| Formula | Space group | Case | Theory | Result | experimental value |
|---|---|---|---|---|---|
| Cd3 Se2 Te1 | Cmc21, #36 | -1.2% uniaxial strain parallel to [100] | bond-order (force field) | lowest zone-centre optic mode frequency (negative when imaginary) 50.62 cm-1 | - |
| ordered K0.5Na0.5TaO3 | P4/mmm, #123 | under biaxial strain of -1.2% in the (110) plane | DFT-PBE | lattice strain Δd/d_0 of the (110) planes 0.834 % | - |
| LuIn2N3 | Immm | - | MACE-MPA-0 (machine-learned potential) | ΔH_f -0.51 eV/atom | - |
| Cs2CdS2O6 | R-3m | at 6 GPa | DFT-PBEsol | relative volume change -10.89 % | - |
| ordered NbS1.5Se0.5 | - | nanosheet | DFT-r2SCAN | N(E) within ~0.2 eV of E_F 0.724 states/eV per atom | - |
| Au2 Cd1 Li1 Ni4 | Pmmm, #47 | - | DFT (LDA) | calculated band-gap energy 0.00 eV | - |
| ordered Ga0.8Al0.2P | Imm2, #44 | under biaxial strain of -1.5% in the (010) plane | GFN1-xTB (tight binding) | average volume per atom 21.8 A^3/atom | - |
| Ag1 Cu1 Ni4 Sn2 | Pm, #6 | - | DFT-PBEsol | shortest Sn–X distance (X in the first shell) 2.574 Å; maximum first-shell Sn–neighbour separation r_max 2.782 Å | - |
| Co1 W5 | Cmmm, #65 | at 7.5 gigapascals | DFT-PBEsol | magnetic moment per atom 0.25 μ_B/atom | - |
| MgZn | P63/mmc | - | DFT-PBE | ΔH_f -0.07 eV/atom | MgZn (phase not stated): formation enthalpy = -17.6 kJ/mol |
| C1 Ge7 | Amm2, #38 | - | DFT-PBEsol | ΔH_f 0.33 eV/atom | - |
| Mo4S7Se | Cm | - | PBE+D3(BJ) | theoretical density 5.410 g cm⁻³; mean nearest-neighbour distance 2.408 Å; cell parameter a 24.95 Å; b-axis lattice constant 3.164 Å; length of lattice vector c 5.477 Å; cell angle beta (conventional cell) 102.7 deg | - |